Calculated properties

AlH3Cl* + NiCl* -> AlH2Cl* + NiHCl* on Al-terminated Ni2Al3 (10-11)
functional: rev-vdW-DF2
breaking Al-H bond distance at the TS: 2.63 angstrom
length of the forming H-Ni bond in the transition state: 1.69 angstrom
modulus of the imaginary harmonic frequency of the transition structure on a rigid slab: 74 cm-1
zero-point vibrational energy correction to the forward reaction barrier: -0.08 eV